Formula; Symmetry; Case; Theory; Remark; Result
LiGe2; R-3m; -; r2SCAN; -; incompressibility 36 GPa
OsNaCsO4; No. 82; -; PBEsol; -; cell volume per atom 23.0 Å³/atom
Ge3Cl2Br4; No. 164; -; r2SCAN+rVV10; -; electron effective mass 0.45 m0
BiCdBaH; No. 129; -; SevenNet-l3i5 (machine-learned potential); without LO-TO splitting; highest optical phonon frequency at Γ 756 cm-1
Ti2TaC2; No. 194; -; LDA; doubtful: it includes the strain energy of another functional's geometry; formation energy from the elements -0.70 eV/atom
RuCoFeGe; No. 156; P3m1-ordered, unlike-pair fraction 67%; HISS; doubtful: it includes the strain energy of another functional's geometry; energy measured from that of the P3m1 ordering with an unlike-pair fraction of 33% -8.253 meV atom⁻¹
Al3CoIr2; No. 123; -; PBEsol; -; incompressibility 229 GPa
Sc2SnO; P63/mmc; -; MACE-MPA-0 (machine-learned potential); -; "Voigt–Reuss–Hill shear modulus 53.33 GPa; Young's modulus (Voigt–Reuss–Hill average) 134.2 GPa; C11 172.4 GPa; C12 67.47 GPa; C13 55.67 GPa; C33 139.2 GPa"
Zn2MgSSe2; No. 44; -; PBEsol; -; incompressibility 62 GPa
CoHf6Se2; No. 189; -; r2SCAN; -; "lattice parameter a 7.437 angstrom; unit cell dimension c 3.494 angstrom; theoretical density 12.78 g/cm^3; mean nearest-neighbour distance 2.702 angstrom"
Rh2PuSi2; No. 139; under biaxial strain of +1% in the (100) plane; r2SCAN; not the ground state; calculated energy gap 0.00 eV
Zr2SiC; No. 194; +1% (0001) biaxial strain, out-of-plane dimension fixed; MACE-MPA-0 (machine-learned potential); -; "strain energy per atom 3.433 meV atom⁻¹; avg. in-plane stress (+ = tension) 3.308 GPa"
Fe2TaAl5Ti; No. 8; -; PBEsol; -; net magnetic moment μ 0.12 μB per atom
AgRb3H4; No. 44; -; N12-SX; -; electron effective mass 0.77 m0
CuMoTi2; No. 225; -; WC; doubtful: it includes the strain energy of another functional's geometry; formation energy from the elements -0.12 eV/atom
SnSi2O6; C222; +2.4% biaxial strain in the (001) plane; rev-vdW-DF2; -; electron effective mass 0.59 m0
MoIr3Al2; P4/mmm; -; SG4; without LO-TO splitting; highest optical phonon frequency at Γ 422 cm-1
MgK2Cl2I2; No. 139; P = 1 GPa; optB88-vdW; -; cell volume per atom 30.1 Å³/atom
epsilon-FeSi; No. 198; P = 12 GPa; r2SCAN; -; cell volume per atom 10.2 Å³/atom
Mo4W5Ta; No. 123; under biaxial strain of +3% in the (001) plane; r2SCAN-L; -; "reflectivity at 589 nm 57.89 %; real part of the complex refractive index at 589 nm 3.854; extinction coefficient at 589 nm 3.612; real part of the complex refractive index at 193 nm 0.998; extinction coefficient at 193 nm 3.007"
Ni2YB2; No. 70; +1% [001] uniaxial strain; HSE06; -; cell volume per atom 12.2 Å³/atom
Sn2Co2Cu; No. 51; -; PBEsol; -; net magnetic moment μ 0.11 μB per atom
C2N2Te3; No. 62; under biaxial strain of +3.6% in the (100) plane; r2SCAN+D3(BJ); -; calculated minimum direct energy gap 1.791 eV
MoZr2Si2; No. 127; -; TPSS; -; "reflectivity at 589 nm 54.13 %; real part of the complex refractive index at 589 nm 3.761; extinction coefficient at 589 nm 3.183; real part of the complex refractive index at 193 nm 2.290; extinction coefficient at 193 nm 2.493"